DFT results

formula & symmetry & case & functional & result \\
\hline
monoclinic SrV4O8 & C2/m, monoclinic & (001) slab, a half layer of Sr termination above 4 O & DFT (r2SCAN) & perpendicular relaxation of the outermost strontium atoms away from the slab's central plane -0.44 angstrom \\
orthorhombic Al2(B3O7)(OH) & Pnma, orthorhombic & (011) slab, Al termination above H & DFT (r2SCAN) & perpendicular relaxation of the outermost aluminum atoms away from the slab's central plane -1.11 angstrom \\